Computed values

β-Ga2O3, (Cl_{O}–Li_{Ga}) defect complex, charge +1, spin 1, on the Ga site with 4 O at a mean 1.84 Å and the O site with 3 Ga at a mean 1.91 Å, about Cs symmetry, nucleus: Ga with 4 O at 1.81 to 1.86 Å, 3.26 Å from the atom with the most spin by r2SCAN on HSE06 geometries (remark: the isotropic part lacks core polarization; in a test radical the isotropic part was over 25% off the all-electron value) -> isotropic hf interaction constant a of ⁶⁹Ga -28.5 MHz, ⁶⁹Ga anisotropic hyperfine parameter b (A∥ = a + 2b) 0.59 MHz
wurtzite GaN (P63mc), Fe on Ga's site next to O on N's site, charge +1, spin 5/2, about Cs symmetry, nucleus: Ga with 4 N at 1.94 to 1.96 Å, 3.18 Å from the atom with the most spin, mean of 2 alike by PBEsol on HSE06 geometries (remark: the isotropic part lacks core polarization) -> isotropic hf interaction constant a of ⁶⁹Ga 10.2 MHz, ⁶⁹Ga anisotropic hyperfine parameter b (A∥ = a + 2b) 1.48 MHz
zinc-blende GaAs (F-43m), B on Ga's site next to O on As's site, charge 0, spin 1/2, about C3v symmetry, nucleus: Ga with 4 As at 2.45 to 2.47 Å, 3.61 Å from the atom with the most spin, mean of 3 alike by PBEsol on HSE06 geometries (remark: this charge is never the stable one; the isotropic part lacks core polarization) -> isotropic hf interaction constant a of ⁶⁹Ga 270 MHz, ⁶⁹Ga anisotropic hyperfine parameter b (A∥ = a + 2b) 6.48 MHz
GaP, (Si_{Ga}–Si_{Ga}) defect complex, charge +1, spin 1/2, about C2v symmetry, nucleus: Ga with 4 P at 2.35 to 2.39 Å, 3.78 Å from the atom with the most spin, mean of 4 alike by PBEsol on HSE06 geometries (remark: the isotropic part lacks core polarization) -> isotropic hf interaction constant a of ⁶⁹Ga 19.8 MHz, ⁶⁹Ga anisotropic hyperfine parameter b (A∥ = a + 2b) -0.51 MHz